amorphous InGaZnO4 of low density (5.24 g/cm³), O atom (bonded to 2 Ga and 1 Zn at 1.84 to 2.14 Å), defect-free, quenched sample 2 by LAK on r²SCAN geometries (remark: such values missed their lab check; a learned potential made the glass) => ¹⁷O quadrupole coupling C_Q (eQV_zz/h) -5.24 MHz
alpha-quartz silica, C$_{Si}$–H$_{i}$, charge 0, spin 1/2, about C1 symmetry, nucleus: O with 1 C at 1.37 Å and 1 Si at 1.65 Å, 1.37 Å from the atom with the most spin by PBEsol on HSE06 geometries (remark: this charge is never the stable one) => ¹⁷O hyperfine coupling (A$_{xx}$ + A$_{yy}$ + A$_{zz}$)/3 -7.82 MHz, anisotropic ¹⁷O hyperfine coupling constant b (A∥ = a + 2b) -16.3 MHz, C$_Q$(¹⁷O) -8.71 MHz, net unpaired spin inside the atomic Voronoi polyhedron 0.092 electrons